DFT results

Calculations on bilayer MoSSe along the AbA BcB → AbA CaC sliding path (bottom layer S-Mo-Se, top layer Se-Mo-S, read upward) (compressed along the stacking direction at 8 GPa, stacking written bottom first, anions in caps) with r2SCAN+rVV10 (remark: not checked against measurements) yield a shear DW energy (FK model) of 1.728 eV/nm, a line energy of a tensile domain wall in the Frenkel-Kontorova model of 2.799 eV/nm and a tensile domain wall width (Frenkel-Kontorova model) of 3.40 nm.